O-covered Mo(110) (0.50 ML, threefold sites, 2×1), surface Mo atom (bonded to H, O and 10 Mo, and to S of the adsorbate; 1.1 Å below the adsorbate-free surface's top heavy atom) beside reacted EtSH (split into C2H5S (on Mo) and H (on Mo)), coverage 0.89 per nm² / PBEsol ΔSCF on r²SCAN+rVV10 geometries (remark: its lab check passed, but had no case like this; other products may be lower) / Mo 3d5/2 core-electron binding energy (CEBE) from E$_F$ on a scale anchored to one measured line 228.09 eV / ΔBE(Mo 3d5/2) vs. the substrate peak 0.19 eV